Simulation summary

- wurtzite zinc telluride (P63mc), +2% biaxial strain in the (11-20) plane: bond-order (force field) lowest Γ-point phonon frequency excluding acoustic modes (imaginary reported as negative) 53.72 1/cm
- Sr4ZnIn (P4/mmm), +1.2% uniaxial strain along [001]: r2SCAN meta-GGA lowest Γ-point phonon frequency excluding acoustic modes (imaginary reported as negative) 32.18 1/cm
- Ba2AgO2Br (R-3m): r2SCAN meta-GGA lowest Γ-point phonon frequency excluding acoustic modes (imaginary reported as negative) 42.66 1/cm, lattice thermal conductivity (κxx + κyy + κzz)/3 at 300 K 3.667 W m-1 K-1, in-plane (⊥ c) lattice thermal conductivity at 300 K 3.770 W m-1 K-1, lattice thermal conductivity in the c direction at 300 K 3.462 W m-1 K-1, Tr(κL)/3 at 300 K with zero isotopic mass variance 3.691 W m-1 K-1
- Rb2AgInF6 (Fm-3m): B1WC lowest Γ-point phonon frequency excluding acoustic modes (imaginary reported as negative) -69.25 1/cm
- CaLa2Ru (R-3m): DFT (PBEsol) lowest Γ-point phonon frequency excluding acoustic modes (imaginary reported as negative) 38.86 1/cm
- ordered Sc0.2In0.6Al0.2N (R3m): SevenNet-l3i5 (machine-learned potential) lowest Γ-point phonon frequency excluding acoustic modes (imaginary reported as negative) 53.71 1/cm
- ordered Mg0.5Cd0.25Hg0.25Se (Pm), +1.5% biaxial strain in the (100) plane: DFT (PBEsol) lowest Γ-point phonon frequency excluding acoustic modes (imaginary reported as negative) 22.06 1/cm
- ordered ZrSi0.5Ge0.5O4 (I-4m2): r2SCAN+D3(BJ)-ATM lowest Γ-point phonon frequency excluding acoustic modes (imaginary reported as negative) 118.3 1/cm, average electronic part of the relative permittivity 4.008, static refractive index n(0) averaged over directions 2.002, extraordinary minus ordinary refractive index 0.068
- lead(II) telluride (PbTe) (P63/mmc): DFT-LDA (remark: doubtful: the smearing may have much effect on the result) lowest Γ-point phonon frequency excluding acoustic modes (imaginary reported as negative) 44.35 1/cm
- Al3PSb2 (I-4m2): DFT (PBEsol) lowest Γ-point phonon frequency excluding acoustic modes (imaginary reported as negative) 57.86 1/cm, lattice thermal conductivity (κxx + κyy + κzz)/3 at 300 K 22.79 W m-1 K-1, in-plane (⊥ c) lattice thermal conductivity at 300 K 25.48 W m-1 K-1, Tr(κL)/3 at 300 K with zero isotopic mass variance 23.11 W m-1 K-1
- ordered Cs0.4Li0.6I (C2/m), at 4 GPa: r2SCAN meta-GGA lowest Γ-point phonon frequency excluding acoustic modes (imaginary reported as negative) 40.76 1/cm, average electronic part of the relative permittivity 3.539, static refractive index n(0) averaged over directions 1.881
- Ta5VC6 (P-3m1): DFT (PBEsol) lowest Γ-point phonon frequency excluding acoustic modes (imaginary reported as negative) 80.24 1/cm
- ordered Mg0.5Cd0.5Pt (I4/mmm): DFT (PBEsol) lowest Γ-point phonon frequency excluding acoustic modes (imaginary reported as negative) 105.3 1/cm
- AgCd2InSe4 (Cm): r2SCAN meta-GGA lowest Γ-point phonon frequency excluding acoustic modes (imaginary reported as negative) 21.09 1/cm
- SrMg2PAs (P3m1): PET-MAD-S 1.6 (machine-learned potential) lowest Γ-point phonon frequency excluding acoustic modes (imaginary reported as negative) 115.7 1/cm
- ordered In1.5Ga0.5NAs (Cm), +0.5% biaxial strain in the (010) plane: r2SCAN meta-GGA lowest Γ-point phonon frequency excluding acoustic modes (imaginary reported as negative) 49.51 1/cm